Calculated properties

Task: estimate the DFT (r2SCAN) result for monoclinic ZnCaF5 (#15) (remark: has imaginary modes).
Answer: most negative phonon frequency -38 1/cm

Task: estimate the DFT (r2SCAN) result for orthorhombic MgBi2O5 (#63) (remark: has imaginary modes).
Answer: most negative phonon frequency -510 1/cm

Task: estimate the DFT (r2SCAN) result for monoclinic caesium superoxide (#12) (remark: has imaginary modes).
Answer: most negative phonon frequency -38 1/cm

Q: What does DFT (r2SCAN) give for Ag2InF6 (P21/c) (remark: has imaginary modes)?
A: The most negative phonon frequency is -35 1/cm.

Task: estimate the DFT (r2SCAN) result for monoclinic BiTeO3F (#11) (remark: has imaginary modes).
Answer: most negative phonon frequency -42 1/cm, upper limit of the phonon spectrum 811 1/cm and frequency of the uppermost LO branch as q → 0 805 1/cm

Q: What does DFT (r2SCAN) give for La2CuO4 (Cmce) (remark: has imaginary modes)?
A: The most negative phonon frequency is -21 1/cm, the upper limit of the phonon spectrum is 692 1/cm and the frequency of the uppermost LO branch as q → 0 is 692 1/cm.

Q: What does DFT (r2SCAN) give for monoclinic CuAg4F7 (#12) (remark: has imaginary modes)?
A: The most negative phonon frequency is -50 1/cm.

Task: estimate the r2SCAN+rVV10 result for orthorhombic ZrAlBa2S5 (#36) (remark: has imaginary modes).
Answer: most negative phonon frequency -105 1/cm and upper limit of the phonon spectrum 505 1/cm

Q: What does r2SCAN+U give for natrochalcite-type Mo2Co2NaO10H3 (remark: has imaginary modes)?
A: The most negative phonon frequency is -591 1/cm, the upper limit of the phonon spectrum is 3509 1/cm and the frequency of the uppermost LO branch as q → 0 is 3509 1/cm.

Task: estimate the r2SCAN+rVV10 result for hexagonal AuK5P2 (#194) (remark: has imaginary modes).
Answer: most negative phonon frequency -14 1/cm and upper limit of the phonon spectrum 326 1/cm

Task: estimate the DFT (r2SCAN) result for tetragonal In4Sr (#139) (remark: has imaginary modes).
Answer: most negative phonon frequency -21 1/cm and upper limit of the phonon spectrum 183 1/cm

Q: What does r2SCAN+U give for K3MnO4 (I-42m) (remark: has imaginary modes)?
A: The most negative phonon frequency is -78 1/cm, the upper limit of the phonon spectrum is 820 1/cm and the frequency of the uppermost LO branch as q → 0 is 820 1/cm.

Task: estimate the r2SCAN+U result for orthorhombic NiTlCsF6 (#74) (remark: has imaginary modes).
Answer: most negative phonon frequency -29 1/cm, upper limit of the phonon spectrum 560 1/cm and frequency of the uppermost LO branch as q → 0 554 1/cm

Task: estimate the DFT (r2SCAN) result for monoclinic VYSr2O6 (#12) (remark: has imaginary modes).
Answer: most negative phonon frequency -57 1/cm and upper limit of the phonon spectrum 790 1/cm

Task: estimate the DFT (r2SCAN) result for monoclinic NbAlSrO5 (#15) (remark: has imaginary modes).
Answer: most negative phonon frequency -10 1/cm and upper limit of the phonon spectrum 920 1/cm

Q: What does DFT (r2SCAN) give for tetragonal Zr2Y2O5S2 (#139) (remark: has imaginary modes)?
A: The most negative phonon frequency is -57 1/cm, the upper limit of the phonon spectrum is 941 1/cm and the frequency of the uppermost LO branch as q → 0 is 941 1/cm.